Calculated properties

r2SCAN meta-GGA gives Mg2CdO3 (P-3m1) a net moment of 0.00 μB/atom.
r2SCAN+rVV10 gives MgCdSn2P4 (114) (I-4) a surface energy of 0.96 J/m2.
r2SCAN+U gives CsNaV2Si4O12 (C2/m) a density of 3.63 g/cm³ and an energy above competing phases of 26 meV/atom.
r2SCAN meta-GGA predicts that DyCoZn2 (R-3m) has a density of 8.62 g/cm³ and an energy above competing phases of 206 meV/atom.
HSE06 hybrid DFT gives BaLaScTiO6 (R3) a calculated least direct gap of 4.58 eV.
r2SCAN meta-GGA gives MgHfO2 (R3m) a bulk modulus of 194 GPa.
r2SCAN meta-GGA gives Li2Ni5TiO8 (110) (Immm) (remark: may be polar) a surface energy of 1.12 J/m2.
r2SCAN+U gives CrVO4 (Pmn2_1) a largest atomic moment of 2.35 μB, a magnetisation of 0.59 T and a lead of parallel spins over the best other order of 6 meV per magnetic atom. When CrVO4 (Cmcm) is measured, the ordered moment is 2.1 μB (for Cr, 4.2 K).
r2SCAN meta-GGA predicts that Ge3Te4 (R-3m) has an energy of formation of 0.00 eV/atom.
r2SCAN meta-GGA gives Cs2GaP (I-4) a density of 3.76 g/cm³, a cohesive energy of 2.24 eV/atom and a states at Fermi level of 0.592 per eV per atom.
r2SCAN meta-GGA predicts that TiNbB4 (P6/mmm) has a density of 5.73 g/cm³, an energy above competing phases of -6 meV/atom, a cohesive energy of 6.91 eV/atom and a states at Fermi level of 0.26 per eV per atom.
r2SCAN+rVV10 predicts that Hg3CdAu8O16 (P-4) has a net moment of 0.00 μB/atom.